Computed values

CsKMg2As2 in No. 99 was studied in LDA, where its hole mass (harmonic mean over directions) equals 0.569 m_e.

Within TASK, CaMg2PAs in No. 156 is found to have a hole mass (harmonic mean over directions) of 0.406 m_e.

Within r²SCAN, MgSbS2Cl in No. 12 is found to have a hole mass (harmonic mean over directions) of 1.885 m_e and a highest zone-centre vibration of the computed cell of 344.9 cm⁻¹.

Within WC, ScInS2 in No. 166 (remark: doubtful: the gap is so narrow that the bands may be inverted) is found to have a hole mass (harmonic mean over directions) of 0.250 m_e.

In2Al2SbAs3 in No. 115 was studied in LAK (remark: doubtful), where its hole mass (harmonic mean over directions) equals 0.167 m_e.

Sb4S5 in No. 4 was studied in r2SCAN+D3(BJ)-ATM, where its hole mass (harmonic mean over directions) equals 1.505 m_e.

Na3LuBrCl5 in No. 1 was studied in r²SCAN, where its hole mass (harmonic mean over directions) equals 2.266 m_e.

In3Al2P4Sb in No. 44 was studied in PBEsol (remark: doubtful), where its hole mass (harmonic mean over directions) equals 0.356 m_e.

Within PBEsol, MgZn2Se3 in No. 115 is found to have a hole mass (harmonic mean over directions) of 0.354 m_e, a shear modulus (Hill average) of 22.56 GPa, a Young's modulus (Hill average) of 59.98 GPa, an elastic constant C11 of 96.86 GPa and an elastic constant C12 of 28.87 GPa.

Within WC, Cs2SnCl2I2 in No. 139 is found to have a hole mass (harmonic mean over directions) of 0.280 m_e.

Within TASK, Mn2GeTe4 in No. 121 is found to have a hole mass (harmonic mean over directions) of 0.648 m_e and a largest spin moment on one atom of 4.269 μB.

SrLaAuS3 in No. 63 was studied in PBEsol, where its hole mass (harmonic mean over directions) equals 0.530 m_e.

Within AM05, Mg2Cd2HgTe5 in R3m is found to have a hole mass (harmonic mean over directions) of 0.197 m_e.

Within HSE06, SmYO2Br2 in No. 74 (remark: doubtful: it relaxed to a cell whose proportions differ from the given one's by over 8%) is found to have a hole mass (harmonic mean over directions) of 0.958 m_e, a largest spin moment on one atom of 4.888 μB and an energy of mixing from SmOBr and YOBr in the P4/nmm structure of 1.491 meV/atom.

CsLu2F7 in No. 65 was studied in optB88-vdW (remark: doubtful), where its hole mass (harmonic mean over directions) equals 3.694 m_e.

Within rev-vdW-DF2, MgCdSeS in P1 (remark: doubtful) is found to have a hole mass (harmonic mean over directions) of 0.500 m_e.

half-Heusler HfPtGe in F-43m was studied in mTASK, where its hole mass (harmonic mean over directions) equals 0.269 m_e.

Ag3AlGa2O6 in No. 12 was studied in r²SCAN (remark: doubtful), where its hole mass (harmonic mean over directions) equals 0.758 m_e.

MgZn5S4Se2 in P3m1 was studied in optPBE-vdW, where its hole mass (harmonic mean over directions) equals 0.421 m_e, its shear modulus (Hill average) equals 26.98 GPa, its Young's modulus (Hill average) equals 70.58 GPa, its elastic constant C11 equals 99.46 GPa and its elastic constant C12 equals 45.89 GPa.

Within TASK, Al2Ga2AsSb3 in No. 25 is found to have a hole mass (harmonic mean over directions) of 0.175 m_e.

Within PBEsol, CuAgCdSiSe2Te2 in No. 1 (remark: doubtful: the gap is so narrow that the bands may be inverted) is found to have a hole mass (harmonic mean over directions) of 0.144 m_e.

Within WC, Al4ZrSiO10 in Amm2 is found to have a hole mass (harmonic mean over directions) of 1.322 m_e.

Within TASK, CdZn3Se3Te in No. 8 (remark: doubtful) is found to have a hole mass (harmonic mean over directions) of 0.409 m_e.

Sr2TlTaO6 in No. 225 was studied in PBEsol (remark: doubtful), where its hole mass (harmonic mean over directions) equals 0.589 m_e.

MgPtO3 in Cmcm was studied in LDA (remark: doubtful), where its hole mass (harmonic mean over directions) equals 1.739 m_e.

Ca3Al2Te6 in No. 146 was studied in r²SCAN, where its hole mass (harmonic mean over directions) equals 1.225 m_e.

LiICl2 in No. 166 was studied in HSE03 (remark: doubtful), where its hole mass (harmonic mean over directions) equals 2.085 m_e.

Within r2SCAN+D3(BJ)-ATM, Cs2TeCl4IBr in No. 107 is found to have a hole mass (harmonic mean over directions) of 1.378 m_e and a highest zone-centre vibration of the computed cell of 263.7 cm⁻¹.

Within PBEsol, Mg6CdO7 in No. 166 (remark: doubtful: two programs disagree under PBEsol) is found to have a hole mass (harmonic mean over directions) of 1.114 m_e.

Within r2SCAN+D3(BJ)-ATM, Na3WO3F3 in R3 (remark: doubtful) is found to have a hole mass (harmonic mean over directions) of 8.854 m_e.

CsInS2 in No. 119 was studied in PBEsol (remark: doubtful), where its hole mass (harmonic mean over directions) equals 1.254 m_e.

SrGeSb2O8 in No. 12 was studied in AM05 (remark: doubtful), where its hole mass (harmonic mean over directions) equals 2.261 m_e.